First-principles data

tin ditelluride (SnTe2) in No. 164 | optB88-vdW | density of states within about 0.2 eV of the Fermi level 0.642 states/eV per atom | mean Fermi velocity 8.082 10⁵ m/s
Co3Ag2Cu2 in No. 107 | DFT (LDA) | density of states within about 0.2 eV of the Fermi level 0.995 states/eV per atom | spin polarisation near the Fermi level -68.15 % | largest spin moment on one atom 1.635 μB
La2PtP2 in No. 194, at the lattice parameters of La2PtAs2 | DFT (PBEsol) | density of states within about 0.2 eV of the Fermi level 0.203 states/eV per atom
PdIr2Si2 in No. 164 | hybrid DFT (HSE06) | density of states within about 0.2 eV of the Fermi level 0.389 states/eV per atom | shear modulus (Hill average) 40.93 GPa | Young's modulus (Hill average) 115.5 GPa | elastic constant C11 335.9 GPa | elastic constant C12 213.2 GPa | elastic constant C13 181.6 GPa